DFT results

Calculations on antimony(III,V) oxide (SbO2) (Pnna, no. 52) with r²SCAN shifted to the HSE06 gap yield a direct absorption edge (α = 1 μm⁻¹) of 3.45 eV, a calculated absorption threshold measured from the band-gap energy of 0.15 eV, a direct absorption edge (α = 10 μm⁻¹) of 4.26 eV, an α at 589 nm (direct transitions only) of 0.00 per μm and a maximum theoretical PV efficiency for a 0.5-micrometer-thick absorber (direct absorption only) of 1.6 %. With r²SCAN+rVV10 shifted to the HSE06 gap, we obtain for AgPb2IBr4 (C2/m) a direct absorption edge (α = 1 μm⁻¹) of 3.49 eV, a calculated absorption threshold measured from the band-gap energy of 0.23 eV, a direct absorption edge (α = 10 μm⁻¹) of 3.69 eV, an α at 589 nm (direct transitions only) of 0.00 per μm and a maximum theoretical PV efficiency for a 0.5-micrometer-thick absorber (direct absorption only) of 1.3 %. Calculations on Cs2TcBrCl5 (I4mm, no. 107) with r²SCAN+rVV10 shifted to the HSE06 gap yield a direct absorption edge (α = 1 μm⁻¹) of 3.36 eV, a calculated absorption threshold measured from the band-gap energy of 0.13 eV, a direct absorption edge (α = 10 μm⁻¹) of 3.41 eV, an α at 589 nm (direct transitions only) of 0.00 per μm and a maximum theoretical PV efficiency for a 0.5-micrometer-thick absorber (direct absorption only) of 1.7 %. With r²SCAN+U+rVV10 shifted to the HSE06 gap, we obtain for CsLaNiBr6 (P312) a direct absorption edge (α = 1 μm⁻¹) of 4.10 eV, a calculated absorption threshold measured from the band-gap energy of 0.19 eV, a direct absorption edge (α = 10 μm⁻¹) of 4.17 eV, an α at 589 nm (direct transitions only) of 0.00 per μm and a maximum theoretical PV efficiency for a 0.5-micrometer-thick absorber (direct absorption only) of 0.0 %. Calculations on KPaWO6 (Imma) with r²SCAN shifted to the HSE06 gap yield a direct absorption edge (α = 1 μm⁻¹) of 4.09 eV, a calculated absorption threshold measured from the band-gap energy of 0.64 eV, a direct absorption edge (α = 10 μm⁻¹) of 4.27 eV, an α at 589 nm (direct transitions only) of 0.00 per μm and a maximum theoretical PV efficiency for a 0.5-micrometer-thick absorber (direct absorption only) of 0.3 %. Calculations on NaCaDyF6 (P3, no. 143) with r²SCAN shifted to the HSE06 gap (remark: 4f levels left out) yield a direct absorption edge (α = 1 μm⁻¹) of 9.96 eV, a calculated absorption threshold measured from the band-gap energy of 0.04 eV, a direct absorption edge (α = 10 μm⁻¹) of 10.51 eV, an α at 589 nm (direct transitions only) of 0.00 per μm and a maximum theoretical PV efficiency for a 0.5-micrometer-thick absorber (direct absorption only) of 0.0 %. With r²SCAN shifted to the HSE06 gap, we obtain for CuVF6 (I4/mmm) a direct absorption edge (α = 1 μm⁻¹) of 3.64 eV, a calculated absorption threshold measured from the band-gap energy of 0.18 eV, a direct absorption edge (α = 10 μm⁻¹) of 5.84 eV, an α at 589 nm (direct transitions only) of 0.00 per μm and a maximum theoretical PV efficiency for a 0.5-micrometer-thick absorber (direct absorption only) of 0.7 %. With r²SCAN+U shifted to the HSE06 gap, we obtain for Rb3CdFe2F9 (C2) a direct absorption edge (α = 1 μm⁻¹) of 5.44 eV, a calculated absorption threshold measured from the band-gap energy of 2.37 eV, a direct absorption edge (α = 10 μm⁻¹) of 6.40 eV, an α at 589 nm (direct transitions only) of 0.00 per μm and a maximum theoretical PV efficiency for a 0.5-micrometer-thick absorber (direct absorption only) of 0.0 %. With r²SCAN shifted to the HSE06 gap, we obtain for RbNa2AuO2 (Pnnm, no. 58) a direct absorption edge (α = 1 μm⁻¹) of 3.67 eV, a calculated absorption threshold measured from the band-gap energy of 0.21 eV, a direct absorption edge (α = 10 μm⁻¹) of 4.04 eV, an α at 589 nm (direct transitions only) of 0.00 per μm and a maximum theoretical PV efficiency for a 0.5-micrometer-thick absorber (direct absorption only) of 0.8 %. Calculations on CoGa2O4 (P4122) with r²SCAN+U shifted to the HSE06 gap yield a direct absorption edge (α = 1 μm⁻¹) of 4.00 eV, a calculated absorption threshold measured from the band-gap energy of 1.15 eV, a direct absorption edge (α = 10 μm⁻¹) of 4.76 eV, an α at 589 nm (direct transitions only) of 0.00 per μm and a maximum theoretical PV efficiency for a 0.5-micrometer-thick absorber (direct absorption only) of 0.5 %. Calculations on Cs3B3Se10 (P-1, no. 2) with r²SCAN+rVV10 shifted to the HSE06 gap yield a direct absorption edge (α = 1 μm⁻¹) of 2.96 eV, a calculated absorption threshold measured from the band-gap energy of 0.22 eV, a direct absorption edge (α = 10 μm⁻¹) of 3.26 eV, an α at 589 nm (direct transitions only) of 0.00 per μm and a maximum theoretical PV efficiency for a 0.5-micrometer-thick absorber (direct absorption only) of 4.8 %. Calculations on C14H12Cl6Si2 (P-1, no. 2) with r²SCAN+rVV10 shifted to the HSE06 gap yield a direct absorption edge (α = 1 μm⁻¹) of 5.23 eV, a calculated absorption threshold measured from the band-gap energy of 0.09 eV, a direct absorption edge (α = 10 μm⁻¹) of 5.30 eV, an α at 589 nm (direct transitions only) of 0.00 per μm and a maximum theoretical PV efficiency for a 0.5-micrometer-thick absorber (direct absorption only) of 0.0 %.